DFT results

scalar-relativistic r²SCAN predicts that an isolated system of one neutral silicon atom and one neutral mercury atom (lowest electronic state found, relative to the separate atoms) (remark: not checked against measurements) has an interatomic potential at 2 Å of 0.543 eV, an interatomic potential at 2.2 Å of -0.477 eV and an interatomic potential at 2.4 Å of -0.772 eV.
r²SCAN+rVV10 predicts that hydroxylated rutile SnO2(110), with 4.7 terminal OH and 4.7 bridging OH per nm², after replacing 4.7 OH per nm² by F (1.29 nm² cell) (remark: sensitive to the slab's thickness) has an avg. Bader partial charge prior to modification, surface Sn binding 1 added F of 2.60 e, a ⟨q_Bader⟩ after modification, surface Sn coordinated by 1 added F of 2.65 e, an initial mean bond distance to back-bonded O neighbors, intact bonds, for surface Sn that takes up 1 added F of 2.078 Å and a mean bond distance from surface Sn carrying 1 added F to its back-bonded O neighbors, intact bonds, after modification of 2.075 Å.